| formula | space group | case | method | remark | substitutional energy [eV] |
|---|---|---|---|---|---|
| monoclinic B2Ca3IrNi6 | C2/m | substitutional Ga impurity at the B site, 1 of 6 replaced | r2SCAN meta-GGA | - | 1.23 |
| stannite-type CdCu2SnTe4 | - | substitutional P impurity at the Te site, 1 of 16 replaced | DFT-LDA | doubtful: it includes the strain energy of another functional's geometry | 0.47 |
| RuCu3Al4 | P4/mmm | In substituting for Al, 1 in 16 | r2SCAN meta-GGA | - | 1.27 |
| YHfZn2 | P4/mmm | Li substituting for Zn, 1 in 16 | r2SCAN+rVV10 | - | 1.04 |
| tetragonal Sn2Ta | I4/mcm | substitutional Al impurity at the Sn site, 1 of 16 replaced | HSE06 hybrid DFT | - | 0.06 |
| rhombohedral Fe3Pt | R-3m | substitutional Ag impurity at the Pt site, 1 of 8 replaced | OFR2 | doubtful: it includes the strain energy of another functional's geometry | 1.58 |
| Ti2ZnN | P63/mmc | V substituting for Ti, 1 in 16 | DFT (PBEsol) | - | 0.71 |
| orthorhombic Ca2Rh4SbSn3 | C222 | substitutional Bi impurity at the Sn site (4-fold site), 1 of 9 replaced | DFT (PBEsol) | - | 0.87 |